Computed values

the S_Al substitutional defect at the Al3Sc(111)/Ru(0001) coincidence-lattice interface (one solute atom per 0.87 nm², matched at 3:13 surface cells, rotated by 16.1°, Ru strained by 2.7% and 2.7%) was studied in DFT-r2SCAN (remark: not checked against measurements; an idealized interface, with no sites tried inside the Ru; the two sides sheared, so it depends on the coverage; the conductor would break within itself first), where its free-surface segregation energy from a substitutional site in bulk Al3Sc (negative if bound) (solute on the Ru fracture surface) equals -2.44 eV.